Compound & System & Functional & Remark & Result \\
\hline
bare Ru(0001) surface & Cl atom (bonded to Hf, and to Ru of the surface; one of 3 alike) of intact adsorbed HfCl4, surface coverage 0.99 nm⁻² & r²SCAN+rVV10 & - & Cl–Hf bond length 2.51 angstrom; d(Cl–Ru_surf) 2.46 angstrom; height along the surface normal, measured from the adsorbate-free slab's topmost heavy atom 2.5 angstrom \\
amorphous InGaZnO4 & Ga atom (with a share of the trapped electrons; neighbours O at 1.84, 1.87, 1.90 and 1.91 Å; nearest metal In at 3.07 Å; 2.26 Å from the defect) at an O vacancy (charge 0; the missing O was bonded to 1 In, 1 Ga and 1 Zn; nearest metals In at 1.8 Å, Zn at 1.9 Å, Ga at 2.3 Å, In at 2.9 Å and In at 3.5 Å) & DFT (r2SCAN) & not checked against measurements; a learned potential made the glass; with the core hole its sign may differ & initial-state ΔBE(Ga 1s) vs. the Ga mean in the defect-free film 0.65 eV; Ga 1s BE shift (initial state only, same atom, defective minus pristine) 0.55 eV \\
a free-standing (011) film of 5 cation layers cut from polar orthorhombic (Pca21) HfO2 & polar axis c, bare & one-shot HSE06 on r²SCAN+rVV10 orbitals and geometries & not checked against measurements; includes the effect of the field from its faces' net charge & slab energy in excess of the bulk crystal divided by the total area of both surfaces 1.746 J/m²; energy with respect to the bulk monoclinic (P21/c) phase 881.4 meV per cation \\
isolated system of one neutral nitrogen atom and one neutral lead atom & lowest electronic state found, relative to the separated-atom limit & scalar-relativistic PBE0 & not checked against measurements & interaction energy at a separation of 0.5 Å 925.2 eV; interaction energy at a separation of 0.6 Å 518.5 eV; interaction energy at a separation of 0.7 Å 302.3 eV \\
FeOF + F⁺ dissociation channel of isolated FeOF$_2$⁺ & - & ωB97M-V//ωB97X-D3(BJ) & not checked against measurements; the double hybrid and the other functionals disagree; a ground state's spin is unsure; spin-contaminated & reaction energy for dissociation at 0 K 9.14 eV \\
gaseous AuMe3(PMe3) & name: trimethyl(trimethylphosphine)gold & PBE0-D3(BJ)//ωB97X-D3(BJ) & not checked against measurements & vertical ionization energy 7.82 eV; first adiabatic ionization energy 7.32 eV \\
surface-bound CH$_2$CHCH$_2$ on aluminum-terminated θ-CuAl$_2$(001) & - & rev-vdW-DF2 & this method missed its lab check & formation energy relative to CH$_4$(g) and H$_2$(g) 2.07 eV \\
unmodified Cu$_2$O (111) surface & ordered monolayer of the thiol C12H10S (R-SH → RS* + H*, R = biphenyl-4-yl, H* on a surface anion), molecules packed at 3.23 per nm², 1 to a cell & rev-vdW-DF2 & this kind of calculation missed its lab check; a non-stoichiometric surface may be more stable; includes a rearrangement of the surface & adlayer thickness from the outermost atom of the uncoated surface to that of the adsorbates, disregarding hydrogen 7.1 angstrom \\